Relaxed structures from a DFT study of Cu at the Σ9 (114)[1-10] symmetric tilt grain boundary in bcc W

They can include metastable forms and reference structures, such as a clean host or a free molecule. Learned potentials proposed many of the starting structures, and made any amorphous part.

A periodic cell (CuW135), relaxed in r2SCAN with the first 16 atoms held:
136
Lattice="8.9633 0 0 0 9.507 0 0 0 26.0919" pbc="T T T"
W 3.361 2.418 0.053
W 7.843 2.418 0.053
W 1.12 7.172 0.053
W 5.602 7.172 0.053
W 1.12 4.507 0.353
W 5.602 4.507 0.353
W 3.361 9.26 0.353
W 7.843 9.26 0.353
W 1.12 1.887 1.449
W 5.602 1.887 1.449
W 3.361 6.64 1.449
W 7.843 6.64 1.449
W 1.12 1.801 24.786
W 5.602 1.801 24.786
W 3.361 6.554 24.786
W 7.843 6.554 24.786
W 3.36 4.041 2.126
W 7.843 4.041 2.125
W 1.119 8.793 2.127
W 5.602 8.793 2.126
W 3.36 1.348 2.871
W 7.841 1.348 2.87
W 1.121 6.103 2.874
W 5.599 6.102 2.872
W 1.119 3.479 3.616
W 5.601 3.479 3.616
W 3.36 8.234 3.616
W 7.842 8.232 3.614
W 1.121 0.819 4.38
W 5.6 0.819 4.38
W 3.36 5.573 4.38
W 7.842 5.573 4.377
W 3.36 2.944 5.112
W 7.842 2.941 5.107
W 1.121 7.696 5.109
W 5.6 7.696 5.109
W 3.361 0.305 5.861
W 7.842 0.304 5.858
W 1.119 5.056 5.864
W 5.602 5.057 5.864
W 1.122 2.416 6.618
W 5.599 2.416 6.619
W 3.361 7.172 6.617
W 7.842 7.171 6.613
W 3.36 4.524 7.375
W 7.842 4.525 7.354
W 1.121 9.283 7.369
W 5.599 9.284 7.369
W 3.36 1.897 8.114
W 7.842 1.895 8.103
W 1.12 6.644 8.102
W 5.6 6.645 8.102
W 3.361 8.771 8.845
W 7.842 8.768 8.83
W 1.122 4.01 8.852
W 5.599 4.009 8.852
W 1.127 1.348 9.627
W 5.595 1.349 9.627
W 3.36 6.1 9.618
W 7.842 6.106 9.603
W 3.361 3.471 10.418
W 7.842 3.496 10.353
W 1.117 8.238 10.369
W 5.603 8.238 10.371
W 7.841 0.776 11.034
W 3.357 0.809 11.092
W 1.125 5.528 11.062
W 5.596 5.528 11.061
W 7.842 7.71 11.741
W 1.12 2.948 11.78
W 5.601 2.947 11.779
W 3.36 7.736 11.759
Cu 3.362 2.382 13.095
W 7.843 2.363 13.099
W 1.13 7.104 13.104
W 5.592 7.105 13.103
W 3.36 5.054 13.227
W 1.205 0.324 13.401
W 5.521 0.322 13.408
W 7.844 5.038 13.422
W 1.138 2.855 14.451
W 5.587 2.853 14.452
W 3.362 7.642 14.493
W 7.844 7.647 14.472
W 3.361 0.743 15.083
W 7.844 0.733 15.147
W 1.125 5.473 15.133
W 5.599 5.473 15.132
W 3.363 3.411 15.818
W 7.844 3.419 15.895
W 1.124 8.178 15.881
W 5.601 8.178 15.881
W 1.127 1.286 16.626
W 5.597 1.285 16.626
W 3.362 6.033 16.628
W 7.844 6.038 16.623
W 1.123 3.939 17.38
W 5.6 3.938 17.38
W 3.362 8.691 17.4
W 7.843 8.694 17.398
W 3.362 1.819 18.104
W 7.844 1.819 18.117
W 1.122 6.566 18.121
W 5.602 6.566 18.121
W 3.361 4.45 18.855
W 7.843 4.454 18.874
W 1.121 9.211 18.867
W 5.602 9.211 18.867
W 1.122 2.344 19.625
W 5.6 2.344 19.626
W 3.361 7.093 19.627
W 7.843 7.096 19.625
W 3.361 0.231 20.376
W 7.843 0.232 20.376
W 1.119 4.984 20.372
W 5.603 4.984 20.372
W 3.361 2.863 21.108
W 7.842 2.859 21.111
W 1.119 7.615 21.113
W 5.603 7.615 21.113
W 1.121 0.739 21.853
W 5.602 0.739 21.854
W 3.362 5.494 21.852
W 7.843 5.492 21.854
W 1.119 3.401 22.624
W 5.603 3.4 22.624
W 3.361 8.154 22.622
W 7.843 8.152 22.623
W 3.361 1.266 23.389
W 7.842 1.265 23.392
W 1.121 6.02 23.388
W 5.6 6.02 23.388
W 3.361 3.974 24.063
W 7.843 3.973 24.061
W 1.122 8.727 24.062
W 5.602 8.727 24.062

A periodic cell (CuW136), relaxed in r2SCAN with the first 16 atoms held:
137
Lattice="8.9633 0 0 0 9.507 0 0 0 26.0919" pbc="T T T"
W 3.361 2.418 0.053
W 7.843 2.418 0.053
W 1.12 7.172 0.053
W 5.602 7.172 0.053
W 1.12 4.507 0.353
W 5.602 4.507 0.353
W 3.361 9.26 0.353
W 7.843 9.26 0.353
W 1.12 1.887 1.449
W 5.602 1.887 1.449
W 3.361 6.64 1.449
W 7.843 6.64 1.449
W 1.12 1.801 24.786
W 5.602 1.801 24.786
W 3.361 6.554 24.786
W 7.843 6.554 24.786
W 3.36 4.041 2.107
W 7.842 4.042 2.107
W 1.12 8.795 2.11
W 5.602 8.794 2.108
W 3.359 1.344 2.852
W 7.842 1.345 2.855
W 1.119 6.099 2.852
W 5.601 6.099 2.852
W 1.119 3.478 3.593
W 5.6 3.478 3.589
W 3.36 8.231 3.591
W 7.842 8.231 3.593
W 1.119 0.816 4.351
W 5.601 0.815 4.35
W 3.36 5.569 4.351
W 7.842 5.569 4.353
W 3.357 2.939 5.07
W 7.841 2.94 5.072
W 1.119 7.692 5.078
W 5.601 7.692 5.074
W 3.359 0.3 5.823
W 7.843 0.298 5.824
W 1.117 5.053 5.824
W 5.601 5.052 5.822
W 1.115 2.412 6.575
W 5.603 2.413 6.567
W 3.358 7.163 6.569
W 7.845 7.165 6.574
W 3.354 4.516 7.314
W 7.845 4.52 7.325
W 1.117 9.276 7.318
W 5.6 9.271 7.31
W 3.354 1.892 8.036
W 7.837 1.891 8.04
W 5.604 6.635 8.047
W 1.118 6.641 8.062
W 1.115 4.008 8.8
W 5.596 4.008 8.788
W 7.839 8.748 8.79
W 3.361 8.751 8.783
W 5.594 1.357 9.532
W 3.36 6.08 9.532
W 1.109 1.347 9.563
W 7.846 6.084 9.553
W 3.351 3.482 10.319
W 7.833 3.481 10.327
W 1.121 8.222 10.328
W 5.607 8.219 10.301
W 3.394 0.802 10.908
W 7.774 0.799 10.954
W 1.122 5.531 11.032
W 5.606 5.507 10.989
W 1.111 2.957 11.732
W 5.569 2.954 11.721
W 3.416 7.592 11.665
W 7.832 7.661 11.714
W 0.278 0.218 13.107
W 3.361 2.358 13.109
W 7.824 2.4 13.108
W 1.169 7.143 13.101
W 5.61 7.062 13.088
Cu 2.657 9.447 13.112
W 5.673 0.206 13.399
W 3.363 4.998 13.441
W 7.858 5.07 13.443
W 1.12 2.877 14.52
W 5.579 2.891 14.506
W 7.846 7.621 14.523
W 3.413 7.577 14.552
W 1.125 5.476 15.164
W 5.612 5.471 15.201
W 3.396 0.765 15.315
W 7.79 0.758 15.263
W 3.358 3.415 15.946
W 7.845 3.423 15.933
W 1.131 8.185 15.915
W 5.613 8.161 15.941
W 1.116 1.289 16.695
W 5.604 1.295 16.701
W 3.365 6.024 16.688
W 7.851 6.03 16.681
W 1.121 3.946 17.441
W 5.604 3.943 17.442
W 3.367 8.688 17.455
W 7.848 8.684 17.452
W 3.361 1.827 18.199
W 7.843 1.827 18.19
W 1.126 6.574 18.157
W 5.608 6.568 18.172
W 3.362 4.457 18.922
W 7.849 4.46 18.914
W 1.123 9.21 18.918
W 5.605 9.207 18.922
W 1.119 2.346 19.67
W 5.607 2.347 19.674
W 3.362 7.096 19.67
W 7.847 7.097 19.667
W 3.364 0.234 20.418
W 7.846 0.232 20.417
W 1.12 4.986 20.411
W 5.605 4.986 20.411
W 1.123 7.615 21.146
W 5.605 7.617 21.148
W 3.363 2.867 21.155
W 7.843 2.866 21.153
W 1.122 0.742 21.883
W 5.604 0.74 21.884
W 3.365 5.496 21.884
W 7.845 5.495 21.882
W 7.844 8.157 22.648
W 1.122 3.405 22.651
W 5.603 3.404 22.652
W 3.363 8.157 22.65
W 3.361 1.265 23.412
W 7.843 1.266 23.411
W 1.121 6.022 23.406
W 5.603 6.02 23.408
W 3.361 3.98 24.084
W 7.845 3.98 24.085
W 1.121 8.73 24.081
W 5.604 8.73 24.081

A periodic cell (CuW135), relaxed in r2SCAN with the first 16 atoms held:
136
Lattice="8.9633 0 0 0 9.507 0 0 0 26.0919" pbc="T T T"
W 3.361 2.418 0.053
W 7.843 2.418 0.053
W 1.12 7.172 0.053
W 5.602 7.172 0.053
W 1.12 4.507 0.353
W 5.602 4.507 0.353
W 3.361 9.26 0.353
W 7.843 9.26 0.353
W 1.12 1.887 1.449
W 5.602 1.887 1.449
W 3.361 6.64 1.449
W 7.843 6.64 1.449
W 1.12 1.801 24.786
W 5.602 1.801 24.786
W 3.361 6.554 24.786
W 7.843 6.554 24.786
W 3.361 4.034 2.124
W 7.842 4.034 2.124
W 1.12 8.789 2.125
W 5.601 8.788 2.126
W 3.36 1.339 2.869
W 7.843 1.339 2.869
W 1.12 6.091 2.87
W 5.601 6.091 2.868
W 1.119 3.468 3.614
W 5.602 3.466 3.613
W 3.36 8.219 3.61
W 7.842 8.219 3.611
W 1.119 0.801 4.377
W 5.601 0.804 4.374
W 3.361 5.555 4.377
W 7.841 5.556 4.377
W 3.361 2.924 5.103
W 7.842 2.924 5.103
W 1.12 7.67 5.105
W 5.601 7.677 5.105
W 3.361 0.281 5.855
W 7.842 0.281 5.855
W 1.12 5.026 5.869
W 5.601 5.037 5.855
W 1.12 2.393 6.605
W 5.602 2.392 6.61
W 3.357 7.141 6.61
W 7.846 7.141 6.609
W 3.356 4.497 7.366
W 7.847 4.497 7.366
W 1.119 9.242 7.359
W 5.601 9.25 7.354
W 3.36 1.858 8.09
W 7.842 1.858 8.091
W 1.12 6.597 8.114
W 5.601 6.613 8.092
W 5.602 3.988 8.821
W 3.366 8.729 8.833
W 7.838 8.728 8.833
W 1.12 3.945 8.888
W 1.119 1.278 9.55
W 5.601 1.325 9.601
W 3.347 6.062 9.615
W 7.855 6.062 9.615
W 3.363 3.453 10.386
W 7.839 3.455 10.387
W 1.119 8.185 10.363
W 5.601 8.225 10.355
W 3.331 0.76 11.041
W 7.872 0.76 11.04
W 5.602 5.508 11.031
W 1.121 5.394 11.124
Cu 1.121 2.655 11.67
W 5.602 2.925 11.736
W 3.363 7.667 11.735
W 7.84 7.668 11.735
W 3.323 2.439 13.049
W 7.883 2.439 13.048
W 1.121 7.094 13.094
W 5.602 7.146 13.08
W 1.122 0.29 13.272
W 5.603 0.34 13.436
W 3.419 5.083 13.454
W 7.787 5.083 13.453
W 1.121 2.966 14.394
W 5.604 2.928 14.479
W 3.353 7.685 14.483
W 7.854 7.685 14.483
W 3.354 0.792 15.097
W 7.853 0.792 15.097
W 1.122 5.524 15.155
W 5.604 5.533 15.159
W 3.355 3.462 15.883
W 7.853 3.462 15.883
W 1.122 8.222 15.89
W 5.603 8.231 15.881
W 1.122 1.332 16.603
W 5.604 1.332 16.626
W 3.363 6.086 16.643
W 7.844 6.087 16.643
W 1.121 3.978 17.38
W 5.603 3.978 17.4
W 3.361 8.742 17.393
W 7.845 8.742 17.393
W 3.358 1.853 18.11
W 7.849 1.854 18.11
W 1.122 6.607 18.126
W 5.603 6.608 18.127
W 3.36 4.488 18.876
W 7.845 4.489 18.876
W 1.121 9.245 18.869
W 5.603 9.247 18.868
W 1.12 2.37 19.624
W 5.602 2.372 19.629
W 3.362 7.128 19.631
W 7.842 7.128 19.631
W 3.362 0.259 20.378
W 7.842 0.259 20.378
W 1.121 5.011 20.375
W 5.602 5.012 20.38
W 3.362 2.884 21.111
W 7.843 2.884 21.111
W 1.121 7.639 21.114
W 5.602 7.639 21.114
W 1.121 0.759 21.855
W 5.603 0.758 21.856
W 3.362 5.512 21.857
W 7.843 5.513 21.857
W 1.121 3.415 22.626
W 5.603 3.414 22.627
W 3.361 8.169 22.628
W 7.843 8.169 22.627
W 3.36 1.278 23.391
W 7.843 1.277 23.392
W 1.12 6.033 23.388
W 5.602 6.03 23.39
W 3.361 3.98 24.064
W 7.844 3.98 24.064
W 1.121 8.734 24.065
W 5.602 8.734 24.064

A periodic cell (CuW135), relaxed in r2SCAN with the first 16 atoms held:
136
Lattice="8.9633 0 0 0 9.507 0 0 0 26.0919" pbc="T T T"
W 3.361 2.418 0.053
W 7.843 2.418 0.053
W 1.12 7.172 0.053
W 5.602 7.172 0.053
W 1.12 4.507 0.353
W 5.602 4.507 0.353
W 3.361 9.26 0.353
W 7.843 9.26 0.353
W 1.12 1.887 1.449
W 5.602 1.887 1.449
W 3.361 6.64 1.449
W 7.843 6.64 1.449
W 1.12 1.801 24.786
W 5.602 1.801 24.786
W 3.361 6.554 24.786
W 7.843 6.554 24.786
W 3.36 4.042 2.121
W 7.841 4.04 2.122
W 1.119 8.796 2.121
W 5.601 8.796 2.12
W 3.36 1.353 2.868
W 7.841 1.35 2.869
W 1.119 6.103 2.863
W 5.601 6.103 2.862
W 1.116 3.484 3.608
W 5.602 3.483 3.608
W 3.36 8.237 3.607
W 7.841 8.238 3.606
W 1.119 0.825 4.368
W 5.6 0.825 4.368
W 3.36 5.577 4.368
W 7.841 5.577 4.372
W 3.36 2.945 5.11
W 7.84 2.948 5.099
W 1.118 7.703 5.098
W 5.601 7.704 5.098
W 3.359 0.309 5.849
W 1.119 5.066 5.843
W 5.6 5.067 5.843
W 7.841 0.312 5.854
W 1.123 2.426 6.598
W 5.596 2.425 6.599
W 3.36 7.175 6.592
W 7.841 7.179 6.599
W 3.36 4.536 7.349
W 1.122 9.293 7.346
W 5.596 9.293 7.346
W 7.841 4.531 7.35
W 3.359 1.893 8.115
W 7.84 1.902 8.091
W 1.118 6.658 8.081
W 5.6 6.658 8.081
W 1.121 4.025 8.814
W 5.598 4.025 8.815
W 3.359 8.77 8.817
W 7.841 8.772 8.828
W 1.123 1.37 9.584
W 5.59 1.37 9.589
W 3.359 6.126 9.589
W 7.841 6.127 9.592
W 1.132 8.275 10.345
W 5.587 8.274 10.345
W 3.359 3.489 10.368
W 7.841 3.511 10.367
Cu 3.344 0.746 10.984
W 7.84 0.795 11.007
W 1.129 5.539 11.01
W 5.59 5.541 11.01
W 1.113 2.956 11.722
W 5.609 2.96 11.724
W 3.359 7.707 11.732
W 7.842 7.717 11.745
W 3.362 2.299 13.055
W 7.843 2.341 13.095
W 1.136 7.095 13.08
W 5.586 7.098 13.081
W 3.362 4.943 13.421
W 7.845 4.999 13.429
W 1.071 0.241 13.46
W 5.654 0.241 13.464
W 1.141 2.848 14.476
W 5.585 2.848 14.476
W 3.362 7.614 14.481
W 7.844 7.601 14.492
W 3.364 0.707 15.151
W 7.845 0.711 15.161
W 1.127 5.458 15.151
W 5.598 5.458 15.151
W 3.363 3.395 15.902
W 7.845 3.4 15.898
W 1.125 8.154 15.905
W 5.603 8.153 15.905
W 3.363 6.018 16.647
W 7.845 6.021 16.648
W 1.125 1.271 16.65
W 5.601 1.271 16.651
W 1.122 3.925 17.404
W 5.603 3.926 17.404
W 3.362 8.682 17.403
W 7.844 8.681 17.409
W 3.362 1.803 18.134
W 7.844 1.804 18.136
W 1.122 6.557 18.134
W 5.603 6.557 18.134
W 3.362 4.445 18.885
W 7.844 4.444 18.884
W 1.121 9.198 18.887
W 5.603 9.198 18.887
W 1.12 2.333 19.641
W 5.603 2.333 19.641
W 3.361 7.085 19.642
W 7.843 7.085 19.64
W 3.362 0.222 20.387
W 7.843 0.223 20.388
W 1.12 4.975 20.387
W 5.603 4.975 20.387
W 3.362 2.854 21.123
W 7.843 2.854 21.124
W 1.121 7.607 21.123
W 5.602 7.607 21.124
W 1.121 0.734 21.865
W 5.603 0.734 21.865
W 3.362 5.487 21.864
W 7.843 5.487 21.863
W 1.121 3.396 22.632
W 5.603 3.396 22.632
W 3.362 8.15 22.631
W 7.843 8.149 22.632
W 3.361 1.262 23.396
W 7.843 1.262 23.396
W 1.121 6.016 23.396
W 5.602 6.016 23.397
W 3.362 3.973 24.068
W 7.843 3.974 24.068
W 1.121 8.726 24.068
W 5.603 8.726 24.068

A periodic cell (CuW135), relaxed in r2SCAN with the first 16 atoms held:
136
Lattice="8.9633 0 0 0 9.507 0 0 0 26.0919" pbc="T T T"
W 3.361 2.418 0.053
W 7.843 2.418 0.053
W 1.12 7.172 0.053
W 5.602 7.172 0.053
W 1.12 4.507 0.353
W 5.602 4.507 0.353
W 3.361 9.26 0.353
W 7.843 9.26 0.353
W 1.12 1.887 1.449
W 5.602 1.887 1.449
W 3.361 6.64 1.449
W 7.843 6.64 1.449
W 1.12 1.801 24.786
W 5.602 1.801 24.786
W 3.361 6.554 24.786
W 7.843 6.554 24.786
W 3.36 4.042 2.124
W 7.843 4.042 2.124
W 1.12 8.796 2.123
W 5.601 8.796 2.123
W 3.359 1.352 2.871
W 7.843 1.352 2.871
W 1.119 6.105 2.869
W 5.601 6.104 2.869
W 1.12 3.483 3.614
W 5.601 3.482 3.612
W 3.36 8.238 3.612
W 7.842 8.237 3.612
W 1.12 0.825 4.377
W 5.601 0.825 4.375
W 3.36 5.578 4.375
W 7.843 5.577 4.376
W 3.36 2.948 5.107
W 7.843 2.948 5.108
W 1.12 7.703 5.107
W 5.601 7.703 5.105
W 3.36 0.312 5.858
W 7.843 0.312 5.858
W 1.12 5.062 5.858
W 5.602 5.064 5.853
W 1.12 2.423 6.618
W 5.602 2.424 6.611
W 3.36 7.177 6.609
W 7.844 7.178 6.609
W 3.358 4.533 7.362
W 7.845 4.533 7.362
W 1.12 9.291 7.362
W 5.601 9.29 7.356
W 3.358 1.903 8.105
W 7.845 1.904 8.105
W 1.12 6.655 8.097
W 5.602 6.655 8.093
W 5.602 4.024 8.832
W 3.361 8.781 8.837
W 7.843 8.781 8.838
W 1.121 4.02 8.856
W 1.12 1.367 9.639
W 5.601 1.367 9.6
W 3.361 6.114 9.6
W 7.841 6.114 9.601
W 3.351 3.5 10.38
W 7.852 3.5 10.38
W 1.12 8.244 10.353
W 5.601 8.261 10.357
W 5.602 5.54 11.038
W 3.36 0.802 11.069
W 7.843 0.802 11.068
W 1.12 5.552 11.055
W 5.602 2.96 11.742
W 3.36 7.713 11.743
W 7.843 7.715 11.743
W 1.12 2.998 11.844
W 1.123 0.298 13.036
W 3.356 2.353 13.134
W 7.848 2.353 13.133
W 1.121 7.112 13.122
W 5.602 7.126 13.091
W 5.603 0.294 13.414
W 3.377 5.03 13.409
W 7.829 5.028 13.409
Cu 1.12 2.683 14.547
W 5.602 2.881 14.49
W 3.362 7.637 14.487
W 7.844 7.636 14.487
W 1.121 5.422 15.095
W 3.326 0.734 15.166
W 7.877 0.734 15.166
W 5.603 5.489 15.155
W 3.364 3.41 15.869
W 7.841 3.41 15.869
W 1.121 8.162 15.893
W 5.603 8.181 15.893
W 5.603 1.279 16.634
W 3.355 6.027 16.628
W 7.85 6.027 16.628
W 1.12 1.251 16.679
W 1.121 3.906 17.335
W 5.603 3.935 17.406
W 3.367 8.682 17.402
W 7.837 8.682 17.402
W 3.359 1.812 18.129
W 7.847 1.812 18.129
W 1.121 6.548 18.113
W 5.603 6.56 18.127
W 3.358 4.446 18.873
W 7.846 4.447 18.873
W 1.121 9.193 18.878
W 5.602 9.202 18.877
W 1.12 2.335 19.636
W 5.602 2.335 19.63
W 3.359 7.087 19.632
W 7.844 7.087 19.632
W 3.362 0.223 20.381
W 7.841 0.223 20.381
W 1.12 4.969 20.362
W 5.602 4.979 20.378
W 3.362 2.857 21.117
W 7.842 2.857 21.116
W 1.12 7.603 21.116
W 5.602 7.608 21.116
W 1.121 0.733 21.855
W 5.602 0.735 21.859
W 3.362 5.487 21.857
W 7.842 5.487 21.857
W 1.12 3.398 22.626
W 5.602 3.396 22.623
W 3.362 8.149 22.629
W 7.842 8.149 22.628
W 3.361 1.263 23.393
W 7.842 1.262 23.393
W 1.12 6.016 23.385
W 5.602 6.014 23.391
W 3.363 3.972 24.065
W 7.842 3.972 24.065
W 1.12 8.726 24.064
W 5.602 8.725 24.064

A periodic cell (CuW135), relaxed in r2SCAN with the first 16 atoms held:
136
Lattice="8.9633 0 0 0 9.507 0 0 0 26.0919" pbc="T T T"
W 3.361 2.418 0.053
W 7.843 2.418 0.053
W 1.12 7.172 0.053
W 5.602 7.172 0.053
W 1.12 4.507 0.353
W 5.602 4.507 0.353
W 3.361 9.26 0.353
W 7.843 9.26 0.353
W 1.12 1.887 1.449
W 5.602 1.887 1.449
W 3.361 6.64 1.449
W 7.843 6.64 1.449
W 1.12 1.801 24.786
W 5.602 1.801 24.786
W 3.361 6.554 24.786
W 7.843 6.554 24.786
W 3.361 4.041 2.12
W 7.842 4.041 2.12
W 1.12 8.794 2.121
W 5.602 8.794 2.12
W 3.36 1.348 2.865
W 7.842 1.348 2.866
W 1.12 6.101 2.866
W 5.601 6.101 2.866
W 1.119 3.479 3.609
W 5.602 3.479 3.608
W 3.36 8.232 3.608
W 7.842 8.232 3.608
W 1.119 0.818 4.371
W 5.602 0.818 4.37
W 3.361 5.572 4.371
W 7.842 5.572 4.372
W 3.361 2.941 5.1
W 7.842 2.943 5.099
W 1.12 7.696 5.1
W 5.601 7.696 5.099
W 3.361 0.302 5.85
W 7.843 0.304 5.85
W 1.121 5.056 5.851
W 5.602 5.056 5.851
W 1.121 2.415 6.604
W 5.602 2.415 6.604
W 3.361 7.168 6.602
W 7.843 7.168 6.604
W 3.36 4.525 7.352
W 7.842 4.524 7.353
W 1.119 9.278 7.352
W 5.602 9.278 7.352
W 3.361 1.892 8.088
W 7.842 1.895 8.089
W 1.119 6.646 8.089
W 5.602 6.646 8.088
W 1.121 4.011 8.834
W 5.601 4.012 8.834
W 3.361 8.766 8.833
W 7.843 8.767 8.829
W 1.12 1.351 9.595
W 5.602 1.351 9.596
W 3.36 6.099 9.595
W 7.842 6.101 9.595
W 3.361 3.478 10.359
W 7.842 3.485 10.366
W 1.119 8.239 10.361
W 5.602 8.239 10.359
W 3.361 0.768 11.037
W 7.843 0.772 11.034
W 1.126 5.526 11.036
W 5.595 5.527 11.035
W 7.843 7.693 11.744
W 1.145 2.942 11.758
W 5.577 2.942 11.758
W 3.361 7.698 11.751
W 3.362 2.244 13.149
W 7.843 2.325 13.1
W 1.137 7.088 13.111
W 5.587 7.089 13.109
W 3.361 4.937 13.334
W 1.061 0.25 13.367
W 5.661 0.25 13.365
W 7.844 5.001 13.431
W 1.135 2.848 14.507
W 5.588 2.849 14.507
W 3.361 7.636 14.495
W 7.843 7.623 14.487
Cu 3.36 0.67 15.229
W 7.843 0.72 15.173
W 1.13 5.467 15.16
W 5.593 5.468 15.159
W 3.362 3.417 15.9
W 7.843 3.424 15.885
W 1.148 8.204 15.891
W 5.576 8.204 15.891
W 3.362 6.045 16.636
W 7.843 6.048 16.64
W 1.119 1.287 16.654
W 5.603 1.286 16.654
W 1.123 3.94 17.41
W 5.6 3.941 17.409
W 3.362 8.682 17.428
W 7.843 8.687 17.406
W 3.361 1.807 18.107
W 7.843 1.817 18.135
W 1.12 6.568 18.132
W 5.603 6.568 18.132
W 3.361 4.457 18.883
W 7.843 4.451 18.879
W 1.122 9.212 18.885
W 5.6 9.211 18.885
W 1.123 2.344 19.642
W 5.599 2.344 19.642
W 3.36 7.091 19.644
W 7.843 7.095 19.638
W 3.361 0.229 20.39
W 7.843 0.231 20.384
W 1.121 4.986 20.386
W 5.601 4.987 20.386
W 3.361 2.86 21.112
W 7.842 2.863 21.121
W 1.119 7.615 21.122
W 5.603 7.615 21.122
W 1.121 0.74 21.863
W 5.602 0.74 21.864
W 3.362 5.493 21.864
W 7.843 5.493 21.86
W 1.119 3.401 22.631
W 5.604 3.401 22.63
W 3.361 8.153 22.631
W 7.843 8.154 22.631
W 3.361 1.268 23.394
W 7.842 1.265 23.395
W 1.12 6.018 23.397
W 5.603 6.019 23.397
W 3.362 3.974 24.067
W 7.843 3.974 24.067
W 1.121 8.728 24.066
W 5.603 8.727 24.066

A periodic cell (CuW135), relaxed in r2SCAN with the first 16 atoms held:
136
Lattice="8.9633 0 0 0 9.507 0 0 0 26.0919" pbc="T T T"
W 3.361 2.418 0.053
W 7.843 2.418 0.053
W 1.12 7.172 0.053
W 5.602 7.172 0.053
W 1.12 4.507 0.353
W 5.602 4.507 0.353
W 3.361 9.26 0.353
W 7.843 9.26 0.353
W 1.12 1.887 1.449
W 5.602 1.887 1.449
W 3.361 6.64 1.449
W 7.843 6.64 1.449
W 1.12 1.801 24.786
W 5.602 1.801 24.786
W 3.361 6.554 24.786
W 7.843 6.554 24.786
W 3.361 4.042 2.118
W 7.843 4.041 2.119
W 1.119 8.795 2.12
W 5.601 8.795 2.119
W 3.361 1.349 2.863
W 7.841 1.349 2.864
W 1.12 6.102 2.864
W 5.601 6.102 2.864
W 1.12 3.482 3.606
W 5.601 3.481 3.606
W 3.36 8.234 3.606
W 7.842 8.234 3.606
W 1.119 0.821 4.368
W 5.601 0.82 4.368
W 3.36 5.574 4.367
W 7.842 5.575 4.367
W 3.361 2.945 5.096
W 7.842 2.945 5.096
W 1.119 7.697 5.096
W 5.601 7.698 5.095
W 3.36 0.306 5.844
W 7.843 0.306 5.844
W 1.12 5.06 5.846
W 5.602 5.059 5.847
W 1.12 2.42 6.599
W 5.602 2.418 6.598
W 3.361 7.172 6.599
W 7.843 7.172 6.599
W 3.36 4.529 7.346
W 7.843 4.529 7.346
W 1.12 9.281 7.344
W 5.601 9.283 7.346
W 3.36 1.897 8.079
W 7.843 1.897 8.079
W 1.12 6.649 8.085
W 5.602 6.648 8.08
W 1.12 4.02 8.825
W 5.602 4.018 8.824
W 3.363 8.771 8.819
W 7.841 8.772 8.819
W 1.12 1.354 9.585
W 5.601 1.354 9.594
W 3.358 6.107 9.593
W 7.845 6.108 9.593
W 3.358 3.492 10.343
W 7.845 3.492 10.343
W 5.601 8.233 10.343
W 1.119 8.236 10.361
W 3.371 0.786 11.015
W 7.832 0.786 11.015
W 5.602 5.536 11.023
W 1.12 5.546 11.06
W 1.121 2.95 11.738
W 5.603 2.955 11.743
W 3.372 7.707 11.745
W 7.831 7.708 11.746
Cu 1.125 0.39 13.015
W 3.358 2.338 13.107
W 7.848 2.336 13.107
W 1.12 7.111 13.115
W 5.603 7.072 13.097
W 5.604 0.223 13.384
W 3.33 4.995 13.367
W 7.877 4.994 13.361
W 1.122 2.848 14.509
W 5.604 2.876 14.479
W 3.365 7.63 14.492
W 7.841 7.629 14.494
W 1.121 5.466 15.138
W 3.36 0.722 15.184
W 7.847 0.721 15.186
W 5.603 5.47 15.167
W 3.359 3.406 15.914
W 7.848 3.406 15.914
W 1.121 8.176 15.89
W 5.604 8.151 15.905
W 5.603 1.269 16.631
W 3.36 6.027 16.641
W 7.847 6.027 16.641
W 1.122 1.274 16.671
W 1.121 3.937 17.413
W 5.603 3.935 17.405
W 3.364 8.69 17.417
W 7.843 8.69 17.418
W 3.362 1.813 18.148
W 7.844 1.813 18.148
W 1.122 6.564 18.136
W 5.603 6.563 18.139
W 3.362 4.451 18.89
W 7.843 4.451 18.89
W 1.121 9.2 18.893
W 5.602 9.205 18.885
W 1.121 2.338 19.644
W 5.602 2.337 19.639
W 3.362 7.09 19.64
W 7.842 7.09 19.64
W 3.361 0.228 20.393
W 7.844 0.227 20.393
W 1.121 4.98 20.389
W 5.602 4.981 20.387
W 3.364 2.86 21.126
W 7.841 2.86 21.126
W 1.121 7.609 21.127
W 5.603 7.612 21.125
W 1.121 0.737 21.866
W 5.602 0.736 21.865
W 3.363 5.491 21.866
W 7.843 5.49 21.866
W 1.121 3.4 22.634
W 5.602 3.398 22.63
W 3.361 8.152 22.632
W 7.843 8.151 22.632
W 3.361 1.264 23.399
W 7.841 1.264 23.4
W 1.12 6.018 23.395
W 5.602 6.017 23.396
W 3.361 3.975 24.07
W 7.844 3.974 24.07
W 1.121 8.727 24.069
W 5.603 8.727 24.07
